formula; symmetry; case; theory; remark; result
initially bare monoclinic ZrO2(-111), after adsorbing 6.8 HCl per nm²; -; removal of one surface atom as ZrCl4(g), 1.33 nm² cell; RPBE//r2SCAN+rVV10; "not checked against measurements; a rebuilt layer, which a real surface needn't reach; an upper bound"; minimum removal energy over the sites sampled, any ligands coming from the surface 1.12 eV
formation of the CHI⁺/Cl⁻ ion pair in electron collisions with free CHClI molecules; -; -; r2SCAN-D4//ωB97X-D3(BJ); not checked against measurements; thermochemical threshold at 0 K 8.82 eV
SiMe4 adsorbed on Ge(100)-(2×1), with one Cl on each dimer atom; -; coverage 0.78 × 10¹⁴ cm⁻², molecular state; r2SCAN+rVV10; -; "Bader charge on the adsorbate (net, positive for electron loss) 0.01 e; ΔE_vac on adsorption -0.02 eV"
dissociation of gas-phase CF2ICF2I on electron capture into neutral F and a loose fragment complex of overall formula CF2ICFI⁻; -; parent molecule: tetrafluoro-1,2-diiodoethane; B2GP-PLYP-D3(BJ)//ωB97X-D3(BJ); not checked against measurements; thermochemical threshold at 0 K 1.51 eV
otherwise H-covered Si(001)-2×1; -; "reaction SnH3* → SnH* + H2(g) (elimination from an adsorbed fragment; the group's H leaves with one of its own H atoms) at the two atoms of one dimer (Si-SnH3 and Si-H), 2.36 nm² cell"; r2SCAN+rVV10; "not checked against measurements; a higher saddle may lie on the way; a lower path may exist; the surface rearranged as it relaxed"; "energy barrier 1.33 eV; Eb,rev referenced to the adsorbed products 0.75 eV"
magnesium-doped ZnO, rocksalt phase, doping level 50% of cation sites; -; 0 GPa, Zn24Mg24O48 quasirandom supercell, single configuration; LDA; the same calculation in r2SCAN+rVV10 missed its lab check; total energy relative to the wurtzite structure -41.7 meV per formula unit
non-crystalline In–Ga–Zn oxide with [In]:[Ga]:[Zn] = 2:1:3; -; "Zn atom (neighbours O at 1.91, 1.98, 2.02 and 2.09 Å; H at 1.83 Å; nearest metal Zn at 2.87 Å; 1.83 Å from the defect) at interstitial H (charge 0; as H on metal; nearest metals Zn at 1.8 Å, Zn at 1.9 Å, Zn at 2.6 Å, Ga at 2.6 Å and Zn at 3.0 Å)"; r²SCAN; "a learned potential made the glass; the structure isn't a minimum in HSE06; this form is never the stable one in HSE06"; "Ns↑ − Ns↓ in the atom's PAW sphere -0.005 electrons; p-orbital spin population in the atom's PAW sphere 0.004 electrons; net spin of d character in the atom's projector augmented-wave sphere 0.050 electrons"
the gas-phase dissociation TaO → Ta + O; -; -; PBE0-D3(BJ)//ωB97X-D3(BJ); "not checked against measurements; includes a large, rough spin-orbit shift; an atom's spin-orbit lowering may be too small"; dissociation energy at 0 K 7.76 eV
the gas-phase addition MoO2Cl2 + HCHO → Mo(HCOO)(OH)Cl2; -; -; ωB97M-V//ωB97X-D3(BJ); not checked against measurements; enthalpy of the transition state at 298 K relative to the separated reactants for step 2 of 2 on the triplet pathway 236.1 kJ mol⁻¹
one N atom replacing one O atom in a-InGaZnO4 cooled at a rate of 3 K ps⁻¹; -; site bonds in the undoped host: Ga–O 1.82 Å, Zn–O 1.91 Å, In–O 2.07 Å, EF = E_VBM + Eg, atomic references ½N2 and ½O2; HISS; "a learned potential made the glass; not checked against measurements, and a related check on crystals missed; one site in one model"; "formation energy of the defect in the +1 charge state 6.07 eV; formation energy of the defect in the -1 charge state 3.88 eV"
O-site N with added F close to the a-Al2O3/a-InGaZnO4 interface; -; 6.5 angstroms inside the InGaZnO4 (amorphous) from interface 1; HISS; "one site in one model; a metastable level in HSE06; the same calculation in HSE06 missed its lab check"; Et − Ev (-1/-2), a-InGaZnO4 2.46 eV
Al3Ti; I4/mmm, #139; Ti_Al–V_Al defect complex, D0₂₂ phase; RPBE + transition-state theory with r2SCAN vibrations; "the same calculation in r2SCAN missed its lab check on diffusion in compounds; its lowest form is Ti vacancy plus 2 × Ti on Al's site; uses lower magnetic states in which it wasn't relaxed"; log10 of the basal-plane defect diffusion coefficient in cm²/s at 300 °C -13.9
Nb; Im-3m, #229; coherent (112) twin boundary, with in-plane displacement from the ideal configuration, biaxial strain ε∥ = +2%; RPBE on r2SCAN geometries; not checked against measurements; fault energy per unit area 227 mJ/m²
NO on Pt(111); -; -; r2SCAN+rVV10//rev-vdW-DF2; the same calculation in rev-vdW-DF2 missed its lab check; "Ead (negative = bound) -2.18 eV; formation energy relative to NH3(g), H2O(g) and H2(g) 2.28 eV"
lithium- and gallium-codoped wurtzite ZnO, with 4.17% and 4.17% of cation sites occupied, respectively; -; zero pressure, single Zn44Li2Ga2O48 SQS realization, uniform (no nucleation or domain walls) switching through the layered hexagonal structure; HSE06 on r2SCAN+rVV10 geometries; -; calculated energy gap (at the transition state) 2.62 eV
formation of the C2F3⁺/I⁻ ion pair in electron collisions with free C2F3I molecules; -; parent molecule: trifluoroiodoethylene; ωB97M-V//ωB97X-D3(BJ); "not checked against measurements; a ground state's spin is unsure"; thermochemical threshold at 0 K 9.82 eV
surface reaction CH2* → CH* + H* on the Si-terminated IrSi(011) surface (axes b < a < c); -; -; rev-vdW-DF2; not checked against measurements; ΔEr (each adsorbed species calculated separately) 0.76 eV
the gas-phase dissociation CF3OCF=CF2⁺ → CF2OCFCF2⁺ + F; -; parent molecule: perfluoro(methyl vinyl ether); ωB97M-V//ωB97X-D3(BJ); not checked against measurements; D(0 K) 4.00 eV
Al(CH3)2* + MoO2I2* → Al(CH3)2I* + MoO2I* on Mo(321); -; -; RPBE//rev-vdW-DF2; "the barrier may be too low, as DFT didn't follow the whole path; only an estimate, as no saddle converged; the top lies below the separated reactants or products"; E_act vs. separately adsorbed reactants 0.40 eV
wurtzite GaN; P63mc, #186; mean over all directions; PBEsol (partly with r2SCAN force constants) + Boltzmann transport (3- and 4-phonon and isotope scattering); only informally compared with measurements; "κL (300 K, boundary MFP 20 nm) 20.6 W m-1 K-1; κL (300 K, boundary MFP 100 nm) 58.6 W m-1 K-1; κL (300 K, boundary MFP 1000 nm) 138 W m-1 K-1"
chlorine incorporated at one Si lattice site 4.1 Å beneath the NbSi2(10-12) surface (Si-terminated); -; -; r2SCAN+rVV10 on rescaled rev-vdW-DF2 geometries; the same calculation in rev-vdW-DF2 missed its lab check on pure metals; Cl-for-Si substitutional energy with μ(Cl) = E(HCl, gas) − ½E(H2, gas) and μ(Si) = E(solid Si) per atom 2.89 eV
amorphous SiO2 bearing 4.1 silicon-bound CH3 groups per square nanometer; -; "C atom (in C3H6O2; bonded to 3 H and C) of reacted EtCOOH (turned into C4H9O2 (with CH3 from the slab, on Si)), adsorbate coverage of 0.69 per nm²"; r2SCAN+rVV10; "one small patch, and a learned potential made the glass; other products may be lower"; "d_C-H 1.09 Å; bond distance R(C–C) 1.52 Å; height h above the top non-H atom of the adsorbate-free slab 0.1 Å"
the gas-phase dissociation BrF⁻ → Br + F⁻; -; -; ωB97M-V//ωB97X-D3(BJ); not checked against measurements; D(0 K) 1.49 eV
electron-impact cracking of Ni(CO)4 gas to Ni(CO)3⁺ + CO + 2e⁻; -; -; r2SCAN-D4//ωB97X-D3(BJ); "not checked against measurements; the double hybrid and the other functionals disagree"; thermochemical threshold at 0 K 10.04 eV